{"formula": "Si(111) covered by 1 ML H (one per top Si atom)", "case": "etch step (*Si)2SiH2 + H(g) → (*Si)SiH3 + *Si• (H• breaking the Si-Si back bond; once the site has reacted with 1 H2), 1.15 nm² cell", "xc": "r2SCAN+rVV10", "length of the newly formed Si-H bond in the product [Å]": 1.49}